First-principles data

[rev-vdW-DF2] transition state of oxygen in-diffusion at the Al–Rh-terminated RhAl(110) surface, adsorbed oxygen at 10.6 atoms per nm² (8 per cell), only the most loosely bound atom going subsurface, between its most favorable sites on the surface and at most 2.15 Å below it (remark: the layer reconstructs the surface, and other reconstructions may be lower; the saddle leads back to the surface on both sides, so it isn't this hop's and may be wrong): distance from O to the nearest Al = 1.80 Å, distance from O to the nearest Rh = 2.08 Å